When CaRe₄Al₈ (I4/mmm, no. 139) is calculated with DFT-r2SCAN, the net moment is 0.0 μB per atom. When ordered AlSb₀.₅As₀.₅ (Pmc2₁, no. 26) is calculated with HSE06+D3, the energy of formation is -0.3 eV per atom. We ran DFT-r2SCAN on BaIr₂Ge₂ (I4/mmm, no. 139) and found that its density is 10.38 g/cm³, its cohesive energy is 5.50 eV/atom and its states at Fermi level is 0.20 per eV per atom. We ran DFT-HSE06 on K₃IrCl₆ (P2₁/c, no. 14) and found that its calculated least direct gap is 3.71 eV. When NaAlTi₂GeO₈ (Cm, no. 8) is calculated with DFT-r2SCAN, the energy of formation is -2.8 eV per atom. When three-coordinate N next to Nb in the HfO₂ layer of a HfO₂ (2.75 nm)/SiO₂ (1 nm) gate stack is calculated with VASP (HSE06 single points, Freysoldt), the log10 of the threshold drift in mV is -0.535, the log10 of the gate leakage in A/cm² is -1.80 and the log10 of the telegraph noise in µV is 2.09. When GaN, doped with 10^16.5 cm⁻³ Mg, grown at 800 °C with anion share 1 and 10^0 bar of hydrogen, annealed at 800 °C is calculated with VASP (PBEsol with hybrid band edges) (remark: hydrogen from H2 or its compound with the anion, whichever gives it the lower chemical potential), the acceptor level is 0.529 eV. When LaHBr (R3̄m, no. 166) is calculated with vdW-DF-cx, the exfoliation energy is 14.3 meV/Å². When LaTeCl (P4/nmm) is calculated with r2SCAN+rVV10, the volume is 28 Å³ per atom. When the (001) ThSiS surface (I4/mmm, no. 139) is calculated with r2SCAN+rVV10, the work function is 4.2 eV. We ran DFT-HSE06 on TlAsO₃ (R3̄, no. 148) and found that its calculated least direct gap is 3.38 eV. We ran DFT-r2SCAN on wolframite-type ScTaO4 (P2/c) and found that its energy of formation is -3.5 eV per atom. When ThRuSi3 (I4mm) is calculated with r2SCAN+rVV10, the net moment is 0.0 μB per atom. We ran optB86b-vdW on Tl₃GaS₃ (Cmc2₁, no. 36) and found that its density is 6.76 g/cm³ and its energy above competing phases is 16 meV/atom. When the (100) TiFeRuSi surface (F4̄3m, no. 216) (without spin polarization) is calculated with DFT-r2SCAN, the surface energy is 3.2 J/m². When SnS doped to 10^17.9 cm⁻³ with gallium, grown at 295 °C in 10^−2.5 bar of hydrogen with the anion chemical potential a fraction 1 of the way from the anion-poor to the anion-rich limit, and subsequently annealed at 275 °C is calculated with VASP (PBEsol) (remark: hydrogen from H2 or its compound with the anion, whichever gives it the lower chemical potential), the log10 of the holes per cm³ is 18.93, the log10 of the compensating charge per cm³ is 16.08 and the supersaturation is 0.458 eV. We ran r2SCAN+rVV10 on NiAs-type VS (without spin polarization) and found that its energy of formation is -1.1 eV per atom. When VS (B8, P63/mmc) is measured, the formation enthalpy is -188 kJ/mol, or -0.974 eV/atom (298 K). When the (001) CsLiS surface (P4/nmm, no. 129) is calculated with r2SCAN+rVV10, the semilocal ionisation energy is 2.17 eV and the semilocal electron affinity is -0.61 eV. When CsRu2P2 (I4/mmm) is calculated with r2SCAN+rVV10, the density is 5.87 g/cm³, the energy above competing phases is -81 meV/atom, the cohesive energy is 4.98 eV/atom and the states at Fermi level is 0.47 per eV per atom. When La2MgTe4 (Fd-3m) is calculated with DFT-r2SCAN, the energy of formation is -1.6 eV per atom. When Pb₃ZnGe₅O₁₄ (P321, no. 150) is calculated with DFT-PBEsol, the net moment is 0.0 μB per atom. When PbSbF₉ (R3̄, no. 148) is calculated with optB86b-vdW, the density is 5.39 g/cm³ and the energy above competing phases is 36 meV/atom. When Sr₃PO₄N (P6₃mc, no. 186) is calculated with an estimate of Eu²⁺'s light (r2SCAN+U ΔSCF and a learned potential's force constants, scaled to measurement), the estimated energy of Eu²⁺'s 5d-4f emission is 2.12 eV. When a four-coordinate vacancy in polar HfO₂ at a relative chemical potential Δμ(O) of −4.15 eV is calculated with VASP (PBEsol, Makov-Payne), the relaxation energy of the first electron is 1.15 eV and the binding energy is 0.000 eV. When the (0001) SrTiTeO₆ surface (P312, no. 149) (against: Si) is calculated with r2SCAN+rVV10, the ionisation energy by the slab's functional is 5.04 eV and the electron affinity by the slab's functional is 1.95 eV. We ran VASP (PBEsol) on magnesium-doped BP containing 40 mol% BAs, with a dopant concentration of 10^17.15 cm⁻³, after growth in 10^−3 bar of hydrogen at 900 °C and anion share 0 followed by annealing at 575 °C and found that its log10 of the holes per cm³ is 16.77, its acceptor level is 0.136 eV, its log10 of the compensating charge per cm³ is 14.31 and its supersaturation is 2.87 eV. When BaLaRh4 (F-43m) is calculated with DFT-PBE, the energy of formation is -0.4 eV per atom. We ran DFT-r2SCAN on the (131) RhB surface (Cmcm, no. 63) and found that its work function is 4.8 eV. We ran DFT-r2SCAN on Mg₃GaP₃ (P2₁/c, no. 14) and found that its energy of formation is -0.7 eV per atom. We ran DFT-HSE06 on ZnPdSb₂F₁₆ (P1̄, no. 2) and found that its calculated band gap is 3.8 eV. When TlOCl (Aem2) is calculated with r2SCAN+rVV10, the density is 6.24 g/cm³, the energy above competing phases is 86 meV/atom and the cohesive energy is 2.97 eV/atom. When ZnIn₂Ga₂O₇ (P6̄m2, no. 187) is calculated with DFT-r2SCAN, the net moment is 0.0 μB per atom.